Simulation summary

CHGNet 0.3.0+D3(BJ) (machine-learned potential) gives Cd2AsCl (space group R3m) (+2.4% biaxial strain in the (0001) plane, other dimensions held) (remark: doubtful: it relaxed to a cell whose proportions differ from the given one's by over 8%) a strain energy of 8.558 meV/atom and an average in-plane normal stress (+ tensile, − compressive) of 1.930 GPa.
r2SCAN meta-GGA predicts that TiNb2TaC4 (space group P2/m, #10) ((010)-plane biaxial strain: -0.8%) has a calculated band-gap energy of 0.0 eV.
DFT-LDA predicts that orthorhombic SiSe2 ((100)-plane biaxial strain: -1.5%) (remark: doubtful: it relaxed to a cell whose proportions differ from the given one's by over 8%) has a softest optical mode frequency at q = 0 (negative if unstable) of 61.43 cm-1.
GGA-PBEsol gives PbRuAs2 (space group R3m, #160) (under 4 GPa pressure) an average volume per atom of 24 Å3/atom.
MACE-MPA-0 (machine-learned potential) gives In2Ga2SbBi3 (space group Pm, #6) ((001)-plane biaxial strain: -2.4%) an average volume per atom of 29 Å3/atom.
vdW-DF2 predicts that HfZrTiN3 (space group P3m1, #156) ((0001)-plane biaxial strain: -3%) (remark: doubtful: the k-mesh, or the interpolation on it, may be too coarse) has a density of states within about 0.2 eV of the Fermi energy of 0.338 states/eV per atom.
GGA-PBE predicts that B20 MnSi (space group P213) (-1.5% biaxial strain in the (001) plane) has a density ρ of 6.065 g/cm³, an average nearest-neighbor distance of 2.274 Å, a shortest Si–neighbor distance in the first coordination shell of 2.274 Å, a longest Si bond length in the first coordination shell of 2.809 Å and a strain along the (001) plane normal of 0.913 %. As measured, unstrained MnSi (cubic, P213) has a density of 5.9 g/cm³.
rigid-ion Morse (force field) gives MgZn2O3 (space group P3m1, #156) ((0001) biaxial strain, ε∥ = +1.5%, ε⊥ = 0) a softest optical mode frequency at q = 0 (negative if unstable) of 86.15 cm-1.
revPBE gives a 2D sheet of CuSn3O4 (+6% in-plane uniaxial strain perpendicular to the shortest lattice vector) a density of states within about 0.2 eV of the Fermi energy of 0.222 states/eV per atom, a spin polarization P close to the Fermi level of 6.37 % and a maximum spin magnetic moment on a single atom of 0.339 μ_B.
SevenNet-0 (machine-learned potential) gives CuGaCr2Se6 (space group R3, #146) (remark: doubtful: it relaxed to a cell whose proportions differ from the given one's by over 8%) a C44 of 1.51 GPa.
TASK gives rock-salt PbTe ((001)-plane biaxial strain: +0.5%) a calculated band-gap energy of 1.6 eV. Measurements on unstrained PbTe (cubic, Fm-3m) find a band gap of 0.31 eV (298 K).
GGA-PBEsol gives TaSiCSn (space group Pmm2, #25) a density of states within about 0.2 eV of the Fermi energy of 0.545 states/eV per atom and a ⟨vF⟩ of 3.695 10⁵ m/s.
PET-OMat-S (machine-learned potential) gives Pt2NCl (space group P4_2, #77) an average volume per atom of 21 Å3/atom.
GGA-PBEsol predicts that YZnGaO4 (space group R3m, #160) ((10-10)-plane biaxial strain: -1.6%) has an effective mass of electrons of 0.35 m_0.
rSCAN predicts that LaLuO3 (space group P3m1) (remark: doubtful) has a directionally averaged hole effective mass (harmonic mean) of 1.196 m_0.
GGA-PBE predicts that Dy2CrC2 (space group P42/mnm) has an average volume per atom of 15 Å3/atom.